At the hybrid DFT (HSE06) level, AgZnBi (space group C2/m) shows a lowest ω_opt(Γ) (< 0 if imaginary) of 38.47 cm⁻¹.

According to DFT (PBEsol), CaCu2Se2 (space group P-3m1) has a lowest ω_opt(Γ) (< 0 if imaginary) of 51.62 cm⁻¹.

According to revTPSS, IrCo (space group Pm-3m) (on the lattice of IrAl) has a net magnetic moment μ of 1.5 μ_B/atom.

According to HISS, Cu7V (space group Fm-3m) has a near-Fermi-level density of states (DOS, window half-width ≈ 0.2 eV) of 0.265 states/eV per atom, a spin polarization ratio near the Fermi energy of -18.41 % and a maximum spin magnetic moment on a single atom of 2.484 μ_B.

According to DFT (LDA), MoNb3Ru2 (space group P4/mmm) (remark: doubtful: the k-mesh, or the interpolation on it, may be too coarse) has a near-Fermi-level density of states (DOS, window half-width ≈ 0.2 eV) of 0.783 states/eV per atom.

At the SevenNet-l3i5+D3(BJ) (machine-learned potential) level, COSe (space group R3m) (remark: without LO-TO splitting) shows a highest-frequency Γ mode without LO–TO splitting of 2068 cm⁻¹.

At the r2SCAN+rVV10 level, ClRuTe (space group P1) shows a formation energy of -0.3 eV per atom.

According to LAK, C10H4F3NO2S (space group P2_1/c) (under an applied pressure of 8 GPa) (remark: doubtful) has a reciprocal of the direction-averaged inverse hole effective mass of 4.243 m_0.

According to HSEsol, PtSn2Te6 (space group P-3m1) has a calculated Eg of 0.0 eV.

At the PET-OMAD-S (machine-learned potential) level, AsW (space group Cmcm) (+1.5% (001) biaxial strain) shows an elastic strain energy of 6.180 meV per atom and a half-trace of the in-plane stress tensor (compression negative) of 3.839 GPa.

At the DFT (PBEsol) level, CrPt2 (space group Cm) (with the lattice vectors of CrIr2) (remark: doubtful) shows a mean nearest-neighbour distance of 2.540 Å and an average of the 12 shortest interatomic distances from the Pt site of 2.663 Å.

According to PET-OMat-S (machine-learned potential), Al2Hf2Ir2MnNi (space group P-4m2) (with the lattice vectors of Ti2MnIr2NiAl2) has a bulk modulus K of 286 GPa.

According to GAM, C7H10Se5 (space group P1) has a reciprocal of the direction-averaged inverse hole effective mass of 2.099 m_0.

At the DFT (r2SCAN) level, AuO2Pt (space group P2/m) (-2% uniaxial deformation along [001]) shows a near-Fermi-level density of states (DOS, window half-width ≈ 0.2 eV) of 0.364 states/eV per atom, an elastic strain energy of 2.766 meV per atom and a stress along the uniaxial loading direction (positive for tension) of -2.720 GPa.

According to DFT (LDA), half-Heusler TiPtGe (space group F-43m) (+1.5% uniaxial strain along [110], other dimensions held) (remark: doubtful) has an electron effective mass of 0.52 m_0.

According to DFT (PBEsol), Sr2PtO4 (space group Cmmm) has a reciprocal of the direction-averaged inverse hole effective mass of 1.407 m_0, a VRH shear modulus G of 44.14 GPa, a VRH Young's modulus of 115.2 GPa, a Poisson's ratio from the Hill-averaged bulk and shear moduli of 0.304 and an aggregate compressional wave velocity VP of 5.034 km/s.

According to DFT (PBEsol), Cu3NiPt2 (space group Pmmm) has an atomic volume of 13 Å³ per atom.

At the DFT (PBEsol) level, AgPt4U (space group F-43m) (remark: without LO-TO splitting) shows a highest-frequency Γ mode without LO–TO splitting of 277 cm⁻¹.

According to PET-OMat-S (machine-learned potential), Cu3SbTe4 (space group Pmm2) (ordered, space group Amm2) has a formation energy of 0.0 eV per atom.

According to DFT (PBEsol), Cr5Ge (space group Cmmm) (with the lattice vectors of Cr5Si) has a calculated Eg of 0.0 eV.

According to vdW-DF-C09, Al3Ti4 (space group P6/mmm) (-1% uniaxial deformation along [11-20]) has a near-Fermi-level density of states (DOS, window half-width ≈ 0.2 eV) of 0.582 states/eV per atom.

According to PBEsol+D3(BJ), F8InNa5 (space group I-4) has a relative total energy (R-3m phase taken as zero) of -28.49 meV per atom.

According to DFT (PBEsol), Y3Sc3Ta2O14 (space group C2) has an electron effective mass of 1.30 m_0.

According to DFT (r2SCAN), O8Zr5 (space group R-3m) has an atomic volume of 13 Å³ per atom.